CrB-type TaB by DFT (r2SCAN) -> E_ads(O) from r2SCAN -2.446 eV
(201) Fe3B2 surface [No. 127] by DFT (r2SCAN) -> E_ads(O) from r2SCAN -1.13 eV, E_ads(N) from r2SCAN -1.03 eV, E_ads(N) − E_ads(O) (r2SCAN) 0.102 eV
(001) Cs2FeO4 surface [No. 62] by DFT (r2SCAN) -> E_ads(O) from r2SCAN 3.23 eV, E_ads(Cl) from r2SCAN 0.88 eV, E_ads(O) − E_ads(Cl) (r2SCAN) 2.35 eV
(231) Ti4NbNi4P4 surface [No. 87] by DFT (r2SCAN) -> E_ads(O) from r2SCAN -2.87 eV, E_ads(C) from r2SCAN 1.11 eV, E_ads(C) − E_ads(O) (r2SCAN) 3.99 eV
TiB [Pnma], (210) surface by DFT (r2SCAN) -> E_ads(O) from r2SCAN -2.549 eV
Fe2MoAl [Fm-3m], (110) surface by DFT (r2SCAN) -> E_ads(O) from r2SCAN -1.233 eV
(111) gamma′-Fe3PtN surface, slab: large by DFT (r2SCAN) -> E_ads(O) from r2SCAN -1.435 eV
(111) FeB surface [No. 63], slab: large by DFT (r2SCAN) -> E_ads(O) from r2SCAN -0.74 eV
B2 CoGa [Pm-3m], (110) surface by DFT (r2SCAN) -> E_ads(O) from r2SCAN 0.06 eV, E_ads(N) from r2SCAN 0.24 eV, E_ads(N) − E_ads(O) (r2SCAN) 0.178 eV
(0001) D8₈ Mn5Si3 surface by DFT (r2SCAN) -> E_ads(O) from r2SCAN -0.89 eV, E_ads(N) from r2SCAN -0.41 eV, E_ads(N) − E_ads(O) (r2SCAN) 0.478 eV
(010) TiMoB surface [No. 63], slab: large by DFT (r2SCAN) -> E_ads(O) from r2SCAN -2.27 eV
(10-10) KPd2Hg3 surface [No. 191], slab: large by DFT (r2SCAN) -> E_ads(O) from r2SCAN 1.56 eV
(0001) SrNi3Ge2 surface [No. 194] by DFT (r2SCAN) -> E_ads(O) from r2SCAN -1.37 eV, E_ads(N) from r2SCAN -0.12 eV, E_ads(N) − E_ads(O) (r2SCAN) 1.251 eV
Mn3CoSi [P213], (221) surface by DFT (r2SCAN) -> E_ads(O) from r2SCAN -1.66 eV, E_ads(N) from r2SCAN -1.88 eV, E_ads(N) − E_ads(O) (r2SCAN) -0.214 eV
(20-21) SrNi6Ge4 surface [No. 187] by DFT (r2SCAN) -> E_ads(O) from r2SCAN -0.60 eV, E_ads(N) from r2SCAN -0.18 eV, E_ads(N) − E_ads(O) (r2SCAN) 0.419 eV
(110) CaCu3Ru4O12 surface [No. 204], slab: large by DFT (r2SCAN) -> E_ads(O) from r2SCAN 0.815 eV
(121) TbAl4 surface [No. 74] by DFT (r2SCAN) -> E_ads(O) from r2SCAN -2.082 eV
Al12Pb [I4/mmm], (001) surface, slab: large by DFT (r2SCAN) -> E_ads(O) from r2SCAN -1.767 eV
(104) Fe3CoAl4 surface [No. 123] by DFT (r2SCAN) -> E_ads(O) from r2SCAN -1.51 eV, E_ads(C) from r2SCAN 1.89 eV, E_ads(C) − E_ads(O) (r2SCAN) 3.403 eV
(0001) Pt2Sn3 surface [No. 194], slab: large by DFT (r2SCAN) -> E_ads(O) from r2SCAN 1.26 eV, r2SCAN-calculated adsorption energy E_ads for CO -0.41 eV, difference in adsorption energy (O minus CO) at the r2SCAN level 1.666 eV
(111) Pt surface, slab: large by DFT (r2SCAN) -> E_ads(O) from r2SCAN 1.23 eV
(001) LaMnN2 surface [No. 59] by DFT (r2SCAN) -> E_ads(O) from r2SCAN 0.375 eV
(001) YTi4N5 surface [No. 87] by DFT (r2SCAN) -> E_ads(O) from r2SCAN -1.072 eV
(001) SrCo2As2 surface [No. 139] by DFT (r2SCAN) -> E_ads(O) from r2SCAN -0.571 eV
(110) Fe8Ga surface [No. 139] by DFT (r2SCAN) -> E_ads(O) from r2SCAN -1.239 eV
(110) Th2Al surface [No. 140], slab: large by DFT (r2SCAN) -> E_ads(O) from r2SCAN -3.02 eV
(10-10) Hf5Ge3B surface [No. 193] by DFT (r2SCAN) -> E_ads(O) from r2SCAN -2.90 eV
ZrB12 [Fm-3m], (100) surface by DFT (r2SCAN) -> E_ads(O) from r2SCAN -1.478 eV
Ti3SiC2 [P63/mmc], (10-10) surface by DFT (r2SCAN) -> E_ads(O) from r2SCAN -1.901 eV
(001) La3Cu4Sb4 surface [No. 71] by DFT (r2SCAN) -> E_ads(O) from r2SCAN -1.664 eV
(101) FeAl surface [No. 123] by DFT (r2SCAN) -> E_ads(O) from r2SCAN -1.175 eV
(001) Mn2ZnN surface [No. 63] by DFT (r2SCAN) -> E_ads(O) from r2SCAN -1.06 eV, E_ads(N) from r2SCAN -0.98 eV, E_ads(N) − E_ads(O) (r2SCAN) 0.078 eV